{"formula": "ordered Mg0.75Zn0.25O", "sg": "P-43m, no. 215", "xc": "PET-OMat-S (machine-learned potential)", "average lattice thermal conductivity at 300 K [W/(m·K)]": 36.83, "mean phonon thermal conductivity κ_ph at 300 K, excluding phonon-isotope scattering [W/(m·K)]": 39.96}
{"formula": "Sr2CaO3", "sg": "P-3m1, no. 164", "case": "biaxial ε_∥ = +0.5%, (0001) plane", "xc": "PET-OMat-S (machine-learned potential)", "remark": "without LO-TO splitting", "highest-frequency Γ mode without LO–TO splitting [cm^-1]": 445}
{"formula": "TiPtCuZn", "sg": "I-4m2, no. 119", "xc": "vdW-DF", "ΔH_f [eV per atom]": -0.55}
{"formula": "CuSiSO2", "sg": "Pmc21, no. 26", "xc": "r2SCAN+SOC", "calculated VBM–CBM gap [eV]": 0.00}
{"formula": "WNi2", "sg": "P6/mmm, no. 191", "xc": "DFT (r2SCAN)", "second-order elastic constant C13 [GPa]": 137.9, "second-order elastic constant C33 [GPa]": 584.6, "second-order elastic constant C44 [GPa]": 64.93, "ν_H": 0.333, "longitudinal sound velocity v_l (polycrystalline) [km s⁻¹]": 5.479, "transverse sound velocity v_t of the polycrystalline aggregate [km s⁻¹]": 2.743}
{"formula": "ZrPt2Se4Te2", "sg": "P-3m1", "xc": "rVV10", "mean atomic volume [A^3/atom]": 25.0}
{"formula": "Fe3Mo3Ge2", "sg": "R32, no. 155", "xc": "PET-OMat-S (machine-learned potential)", "ΔH_f [eV per atom]": 0.03}
{"formula": "Sr2BiNbO6", "sg": "R-3, no. 148", "xc": "DFT-PBEsol", "ΔH_f [eV per atom]": -2.54}
{"formula": "Nb3Mo3Al2", "sg": "R32", "xc": "hybrid DFT (HSE06)", "density of states N(E) averaged over approximately E_F ± 0.2 eV [states/eV per atom]": 0.731}
{"formula": "YSc2AlN4", "sg": "R-3m, no. 166", "case": "(10-10) in-plane biaxial strain of +1.6%, no out-of-plane cell relaxation", "xc": "DFT (r2SCAN)", "lowest optical-branch frequency at the BZ center (negative for an imaginary mode) [cm^-1]": 119.8}
{"formula": "gallium(II) oxide (GaO)", "sg": "Immm, no. 71", "case": "at 2 GPa", "xc": "DFT (LDA)", "calculated minimum direct band gap [eV]": 1.890}
{"formula": "Bi3S3O2", "sg": "I4/mmm, no. 139", "case": "[100] axis strained uniaxially by +3%", "xc": "PET-OMAD-S+D3(BJ) (machine-learned potential)", "remark": "without LO-TO splitting", "highest-frequency Γ mode without LO–TO splitting [cm^-1]": 524}
{"formula": "NbPt2", "sg": "Immm, no. 71", "case": "+3% axial strain along [010] at fixed cross-section", "xc": "DFT-PBEsol", "density of states N(E) averaged over approximately E_F ± 0.2 eV [states/eV per atom]": 0.545, "Fermi velocity averaged over the Fermi surface [10⁵ m/s]": 6.241, "strain energy [meV/atom]": 16.74, "σ (uniaxial, tension positive) [GPa]": 11.13}
{"formula": "AuTeH", "sg": "P-1, no. 2", "xc": "HSE06+D3(BJ)", "density of states N(E) averaged over approximately E_F ± 0.2 eV [states/eV per atom]": 0.090}
{"formula": "Co3CuAl2", "sg": "P4mm, no. 99", "case": "biaxial ε_∥ = +3%, (001) plane", "xc": "DFT (r2SCAN)", "mean atomic volume [A^3/atom]": 11.9}
{"formula": "GaAl3P2Sb2", "sg": "R3m", "case": "+1.2% shear strain between [11-20] and [1-100]", "xc": "DFT (r2SCAN)", "remark": "without LO-TO splitting", "highest-frequency Γ mode without LO–TO splitting [cm^-1]": 435}
{"formula": "BaVBiO6", "sg": "P312, no. 149", "xc": "MS1", "calculated VBM–CBM gap [eV]": 1.18}
{"formula": "CaGa2Se2Te2", "sg": "C2, no. 5", "xc": "DFT (LDA)", "ΔH_f [eV per atom]": -0.77}
{"formula": "nickel monosilicide (NiSi)", "sg": "Pmmn, no. 59", "case": "[001]–[010] shear strain: +3.38%", "xc": "DFT-PBEsol", "density of states N(E) averaged over approximately E_F ± 0.2 eV [states/eV per atom]": 0.279, "Fermi velocity averaged over the Fermi surface [10⁵ m/s]": 5.759, "strain energy [meV/atom]": 5.319, "shear stress component [GPa]": 4.452}
{"formula": "Gd3ZrO", "sg": "P-4m2, no. 115", "case": "-4.5% axial strain along [001] at fixed cross-section", "xc": "hybrid DFT (HSE06)", "net magnetic moment μ [μ_B/atom]": 0.00}
{"formula": "Sn3PbS8", "sg": "R-3, no. 148", "xc": "rev-vdW-DF2", "remark": "doubtful: it includes the strain energy of another functional's geometry", "ΔH_f [eV per atom]": -0.36}
{"formula": "disodium pentasulfide (Na2S5)", "sg": "C2/m, no. 12", "xc": "DFT (r2SCAN)", "lowest optical-branch frequency at the BZ center (negative for an imaginary mode) [cm^-1]": -136.3}
{"formula": "BeO", "sg": "F-43m", "case": "+1.5% biaxial strain in the (001) plane", "xc": "Tersoff (force field)", "strain energy [meV/atom]": 4.455, "⟨σ_∥⟩ (tension positive) [GPa]": 6.319}
{"formula": "HfVTa4Nb4", "sg": "P-1, no. 2", "xc": "HISS", "density of states N(E) averaged over approximately E_F ± 0.4 eV [states/eV per atom]": 0.916, "energy of mixing ΔE_mix (reference states: VTa2Nb2 and HfTa2Nb2, both in space group C2/m) [meV/atom]": 0.580}
{"formula": "KTlH2I4", "sg": "I422, no. 97", "xc": "PET-MAD-S 1.6 (machine-learned potential)", "mean atomic volume [A^3/atom]": 33.8}
{"formula": "LaYBi", "sg": "Fmmm", "xc": "LDA+U+SOC", "density of states N(E) averaged over approximately E_F ± 0.4 eV [states/eV per atom]": 0.988}
{"formula": "HgZnSe2", "sg": "Pna21", "xc": "Stillinger-Weber (force field)", "G_Hill [GPa]": 22.67, "E_Hill [GPa]": 60.15, "highest Γ-point phonon frequency of the simulation cell [cm^-1]": 316.3, "ν_H": 0.327, "longitudinal sound velocity v_l (polycrystalline) [km s⁻¹]": 3.561, "transverse sound velocity v_t of the polycrystalline aggregate [km s⁻¹]": 1.806}
{"formula": "CaZnAgIn", "sg": "F-43m, no. 216", "xc": "DFT (r2SCAN)", "mean atomic volume [A^3/atom]": 20.9}
{"formula": "ordered Hf0.75Zr0.25Se2", "sg": "P-3m1, no. 164", "case": "at 2 GPa", "xc": "r2SCAN+rVV10", "relative change in volume ΔV/V_0 [%]": -5.179}
{"formula": "BSeF", "sg": "Amm2, no. 38", "xc": "r2SCAN+D3(BJ)", "mean atomic volume [A^3/atom]": 19.6}
{"formula": "NbAgCu4", "sg": "F-43m, no. 216", "xc": "SevenNet-0 (machine-learned potential)", "lowest optical-branch frequency at the BZ center (negative for an imaginary mode) [cm^-1]": 69.09}
{"formula": "Ruddlesden-Popper Ba2ZrO4", "case": "biaxial ε_∥ = -3%, (001) plane", "xc": "DFT (r2SCAN)", "strain energy [meV/atom]": 25.26, "⟨σ_∥⟩ (tension positive) [GPa]": -8.494}